Task: estimate the ωB97M-V/SMD//B3LYP-D4 with no outer waters result for aqueous [MoO3F2(H2O)]²⁻ (distorted octahedral, singlet).
Answer: HOMO energy -9.581 eV, LUMO energy (may be a diffuse state) 0.965 eV, continuum solvation energy -938.0 kJ/mol and dipole moment (about the center of mass) 6.00 D

Q: What does r2SCAN meta-GGA give for ZrO2:Ti (6.25 cat%) in the monoclinic P21/c phase (clamped to the polar phase's (001) plane at +3% biaxial strain, in its own lowest orientation, one quasi-random Zr30Ti2O64 cell) (remark: not checked against measurements)?
A: The mean static permittivity (at fixed strain) is 22.2, the static permittivity normal to the film (at fixed strain, with its long axis in the film's plane and its twofold axis in the film's plane) is 25.1, the mean optical permittivity is 4.93, the lowest principal static permittivity (at fixed strain) is 17.8, the middle principal static permittivity (at fixed strain) is 23.2 and the highest principal static permittivity (at fixed strain) is 25.5.

Q: What does r2SCAN on r2SCAN+rVV10 geometries give for a C atom (in a molecule with no bond to the surface; bonded to H and 2 C; one of 2 alike) of intact adsorbed pyrrole on amorphous SiO2 with 4.1 OH per nm² (coverage 0.69 per nm²) (remark: one small patch, and a learned potential made the glass; the surface is metastable, as it has a lower form)?
A: The Bader charge of C (ground state) is 0.05 e, the Bader charge of C (with the core hole, counting its charge) is -1.23 e and the adsorbate's gain of Bader electrons with the core hole (which overstates the charge transfer) is 0.07.

Task: estimate the r2SCAN meta-GGA result for gallium oxide (Ga2O3) in C2/m (β-gallia-type structure, axes b < c < a, β = 104°, in tension along [10-1], other stresses relaxed) (remark: past the first instability in r2SCAN).
Answer: volume change (at 10% tensile strain) 5.1 %, volume change (at 10.6% tensile strain) 5.6 %, volume change (at 11.2% tensile strain) 6.3 % and volume change (at 12.5% tensile strain) 8.0 %